Computed values

compound	system	method	remark	FS segregation energy with the solute staying at the site exposed by cleavage, substitutional site in bulk Rh as zero (negative = bound) [eV]
Ge at the Σ9 (114)[1-10] symmetric tilt grain boundary in fcc Rh	one solute atom per 1.23 nm²	r²SCAN	not checked against measurements; the host has moments that may be an artifact; the fracture surfaces are metastable	-1.43